In2TeS, Se at the S position in a sheet, 1 out of 9
functional: DFT-r2SCAN
unit-cell edge length a: 4.134 Å
vertical distance between the top and bottom atoms: 5.476 Å
average nearest-neighbor distance at the 3-coordinate dopant site: 2.700 Å
relative change in area per atom: 0.391 %

Zr4N3 in I4/mmm, (100) surface, 4.5 Å film
functional: HSEsol
computed energy band gap: 0.00 eV

Fe3Pt2Pd in P4/mmm, (110) surface, 7.6 Å film
functional: DFT-PBEsol
net spin moment: 1.68 μB per atom

PtCu2Al in C2/m, neutral Cu antisite on the Al site, 36-atom supercell, referenced to the pure elements
functional: DFT-PBEsol
formation energy E_f: 1.03 eV

LaY5Bi6 in C2/m
functional: DFT-PBEsol
computed energy band gap: 0.00 eV

RbPS3 in Immm, neutral S antisite on the P site, 40-atom supercell
functional: r²SCAN+D3(BJ)-ATM
computed width of the largest electronic gap close to EF: 1.177 eV
computed E_LUMO − E_HOMO: 0.642 eV

Zr2TiIn in P4/mmm, Ta at the Zr position, 1 out of 16
functional: DFT-r2SCAN
ΔE_sub: 0.62 eV

CaMgP in I4/mmm
functional: DFT-HSE06
computed E_LUMO − E_HOMO: 0.147 eV

TiNb3C2N2 in I4/mmm, neutral C antisite on the N site, 32-atom supercell, referenced to the pure elements
functional: PET-OMat-S (machine-learned potential)
formation energy E_f: 0.94 eV

MnIr3Al2 in P4/mmm, neutral Mn vacancy, 24-atom cell, from the pure elements
functional: DFT-r2SCAN
formation energy E_f: 2.76 eV

PdAuAg in C2
functional: r²SCAN+SOC
density of states N(E) averaged over approximately EF ± 0.2 eV: 0.304 states/eV per atom

Rh8Al5Ga3 in P1
functional: PET-OMAD-S+D3(BJ) (machine-learned potential)
formation enthalpy: -0.82 eV per atom

Pt3In2 in P6_3/mmc, Re at the Pt position, 1 out of 24
functional: DFT-r2SCAN
unit-cell edge length a: 5.605 Å
c: 13.87 Å
average nearest-neighbor distance at the 11-coordinate dopant site: 2.818 Å
relative change in mean atomic volume: 0.032 %

SrZrPI in R3m, Na at the Sr position, 1 out of 7
functional: optB88-vdW
remark: doubtful: the average over energy may be far from the value at the Fermi level itself, and can even change the other way
density of states N(E) averaged over approximately EF ± 0.4 eV: 0.550 states/eV per atom

MgZnSnO4 in Cm, S at the O position (site 5 of 6), 1 out of 16
functional: DFT-r2SCAN
ΔE_sub: 3.32 eV

rhombohedral barium bismuthate in R-3, Ir at the Bi position (site 2 of 2), 1 out of 8
functional: r²SCAN+D3(BJ)
total spin moment per cell: 2 μ_B
highest spin magnetic moment among all atomic sites: 1.028 μ_B

Pt2Cu(100) in Pnma, 7.6 Å thick
functional: PET-OMAD-S (machine-learned potential)
surface energy: 2.11 J m⁻²

SrAu2SnSe4 in I222
functional: PET-OMat-S (machine-learned potential)
G_VRH: 5.35 GPa
isotropic Young's modulus in the Voigt–Reuss–Hill (VRH) scheme: 14.85 GPa
isotropic Poisson ratio (VRH): 0.387
longitudinal wave speed cL in a polycrystal: 2.124 km/s
speed of sound (shear waves, polycrystal): 0.913 km/s
θD from elastic constants: 99.30 K

Mg6TiO8 in Fm-3m
functional: DFT-PBEsol
c44: 118.6 GPa
isotropic Poisson ratio (VRH): 0.208

In3Ga2AlAs6 in Pmm2
functional: DFT-HSE06
computed width of the largest electronic gap close to EF: 0.946 eV
computed E_LUMO − E_HOMO: 0.946 eV

FeGe5N6O3 in P1, short dopant–dopant distance
functional: r²SCAN+rVV10
computed width of the largest electronic gap close to EF: 0.506 eV
computed E_LUMO − E_HOMO: 0.344 eV

Sn2OF5 in C2/m, P at the O position, 1 out of 4
functional: DFT-r2SCAN
ΔE_sub: 5.39 eV

TaNb5C3 in R3, Mo substituting for Ta, 1 in 4
functional: r²SCAN+SOC
remark: doubtful: it includes the strain energy of another functional's geometry
ΔE_sub: 0.90 eV

Zn3In(001) in Cmcm, 8.4 Å thick
functional: DFT-PBEsol
density of states N(E) averaged over approximately EF ± 0.2 eV: 0.329 states/eV per atom

Ag4Cu3(001) in C2/m, 22.6 Å thick
functional: vdW-DF-cx
density of states N(E) averaged over approximately EF ± 0.2 eV: 0.294 states/eV per atom

LiCu2TaSe3S in Cm
functional: SevenNet-0 (machine-learned potential)
bulk modulus: 19 GPa

NiTa2Se6 in C2/m, atomically thin sheet, 1L
functional: r²SCAN+D3(BJ)
formation enthalpy: -0.67 eV per atom

ZrTa7Co2Ni2 in Cmm2
functional: EAM (force field)
volume: 15.9 Å³ per atom

LaPt2Zn4 in P4_2/mnm, neutral Ar interstitial, 28-atom supercell
functional: r²SCAN+SOC
density of states N(E) averaged over approximately EF ± 0.4 eV: 0.332 states/eV per atom

SrMg2P2O8 in P-3, (10-11) surface, 11.8 Å film
functional: DFT-HSE06
ionisation energy: 7.56 eV

Sc2Ge(001) in P4/nmm, 14.8 Å thick
functional: r²SCAN+rVV10
work function Φ: 3.14 eV

Al2PAs(110) in I-42d, 7.9 Å thick
functional: DFT-HSE06
electron affinity (EA): 4.12 eV